Computed values

Compound & System & Method & Remark & Result \\
\hline
α-quartz SiO2(0001) with 9.7 F per nm² & etch step (*O)2SiF2 + HF(g) + NH3(g) → (*O)SiF3 + *OH + NH3(g) (HF breaking the Si-O back bond, with NH3 as the proton's relay), 1.44 nm² cell & HSE06-D3(BJ)//r2SCAN+rVV10 & r2SCAN+rVV10 missed its lab check on barriers; a barrierless path may exist; a better way to the gas may need less; a higher saddle may lie on the way; the saddle covers only a later part of the step & overall energy barrier (largest increase from any state to a subsequent one, including desorption) 0.80 eV \\
inward Cl transport at the δ-Ni$_{2}$Si(100) surface terminated by Ni & axes b < a < c, 1.9 Cl atoms/nm², from its most stable site on the surface to that 2.15 to 4.3 Å deep & r2SCAN+rVV10 on rescaled rev-vdW-DF2 geometries & not checked against measurements; a whole plane shifted sideways, so it may depend on the slab's size; the saddle leads to a state with a displaced host atom & E$_{a}$ (overall, without ZPE) 8.22 eV \\
B diffusion toward the surface at the Si-terminated (011) face of RhSi in the MnP-type structure & axes b < a < c, 1.3 B atoms/nm², from its most stable site up to 2.15 Å deep to that on the surface & r2SCAN+rVV10 on rescaled rev-vdW-DF2 geometries & not checked against measurements; metastable, as a structure with a displaced host atom lies lower & E$_{a}$ (overall, without ZPE) 0.73 eV \\
hydroxylated hexagonal La2O3(0001), with 10.0 OH per nm² & reaction O-H* + O-Ta(NtBu)(NEt2)2* → (O)2Ta(NtBu)(NEt2)* + HNEt2 (later ligand exchange; following O-H* + Ta(NtBu)(NEt2)3 → O-Ta(NtBu)(NEt2)2* + HNEt2; the grafted Ta is bonded to one O and one OH of the surface), 1.20 nm² cell & rev-vdW-DF2//r2SCAN+rVV10 & r2SCAN+rVV10 missed its lab check on barriers; may be largely strain; other bonds change too; the path ends above the lowest product, and the step's own rise may be far lower & overall energy barrier including desorption (largest rise from any state to a later one) 1.01 eV \\
(010) surface of YF$_{3}$ & ligand transfer F* + BCl3 → Cl* + BFCl2, which hands Cl to a top Y atom (originally bonded to 8 F), 1.66 nm² surface cell & r2SCAN+rVV10 & this method missed its lab check on barriers; a lower path may exist; a more strongly bound state lies off this path; the saddle may be that of another motion & overall barrier including desorption (largest rise from any state to a later one) 0.49 eV \\
outward hopping of atomic B at the W(110) facet & B areal density 1.8 nm⁻², from the energetically preferred site 2.15–4.3 Å below the surface to that in the top 2.15 Å & rev-vdW-DF2 & not checked against measurements & E$_{a}$ (overall, without ZPE) 1.68 eV; change in the energy barrier on including zero-point energy -0.04 eV; attempt frequency ν$_{0}$ (T = 300 °C) 9.2e+12 s⁻¹ \\
migration of the O atom deeper into tetragonal WSi$_{2}$ at its Si-terminated (112) surface & adsorbed oxygen at 4.8 atoms per nm² (4 per cell), only the most loosely bound atom below the surface, moving from its most favorable site at most 2.15 Å deep to the most favorable one between 2.15 and 4.3 Å deep & r2SCAN+rVV10 on rescaled rev-vdW-DF2 geometries & not checked against measurements; a lower route may have been missed & E$_{a}$ (overall, without ZPE) 2.76 eV \\
hydroxylated α-Al2O3(0001), with 15.3 bridging OH per nm² & reaction O-H* + TaCl5 → O-TaCl4* + HCl (first ligand exchange), 1.37 nm² cell & HSE06-D3(BJ)//r2SCAN+rVV10 & r2SCAN+rVV10 missed its lab check on barriers; a lower path may exist; the path ends above the lowest product, and the step's own rise may be far lower & overall energy barrier including desorption (largest rise from any state to a later one) 0.90 eV \\
AlN(10$\bar{1}$0) surface terminated by one NH$_{2}$ per top-layer Al and one H per top-layer N & reaction N-H* + N-AlCl2* → (N)2AlCl* + HCl (later ligand exchange; following N-H* + AlCl3 → N-AlCl2* + HCl; the grafted Al is bonded to one N and two NH2 of the surface), 0.93 nm² surface cell & ωB97M-V//r2SCAN+rVV10 & r2SCAN+rVV10 missed its lab check on barriers; may be largely strain; other bonds change too; the path ends above the lowest product, and the step's own rise may be far lower; the saddle may be that of another motion & overall energy barrier including desorption (largest rise from any state to a later one) 3.19 eV \\
Ge(100)-(2×1):H with one H per dimer atom & etch step (*Ge)2(*GeH)Ge• + Cl2(g) → (*Ge)2(*GeH)GeCl + Cl(g) (the dangling bond taking Cl from Cl2), 1.28 nm² surface cell & HSE06-D3(BJ)//r2SCAN+rVV10 & this method missed its lab check on barriers; no saddle was found; other bonds change too; semilocal DFT tends to lower or remove radicals' barriers; the barrier from the intact adsorbed state is unknown & overall energy barrier (largest increase from any state to a subsequent one, including desorption) 1.60 eV \\
dimerized Si$_{0.5}$Ge$_{0.5}$(100)-(2×1) with all dimer atoms singly capped by chlorine & etch step (*Ge)GeCl3 + *Si-Cl → *Ge-*Si + GeCl4(g), where the two that stay were already bonded before the step (GeCl4 leaving, with a neighbour's Cl; once the site has reacted with 2 HCl), before its 2.49 Å bond breaks, the reacting Ge has bonded neighbors Cl at 2.15, 2.15, 2.16 Å and Ge at 2.49 Å, simulation cell area 1.22 nm² & r2SCAN+rVV10 & this method missed its lab check on barriers; a better way to the gas may need less; includes the strain of a crowded layer; one random arrangement of the alloy & overall energy barrier (largest increase from any state to a subsequent one, including desorption) 1.96 eV \\
hydroxylated tetragonal SrTiO$_{3}$(001) with SrO termination, carrying 3.3 OH in Sr–Sr bridge sites and 3.3 lattice OH per square nanometre & etch step *Sr + *OH + HF(g) + HF(g) → *Sr-F + HF(g) + H2O(g) (HF turning OH into H2O, with a second HF as the proton's relay, with its F going to Sr), 1.21 nm² surface cell & RPBE//r2SCAN+rVV10 & not checked against measurements; a better way to the gas may need less; no saddle was found; other bonds change too; the surface is metastable, as it has a lower form & overall barrier including desorption (largest rise from any state to a later one) 1.72 eV \\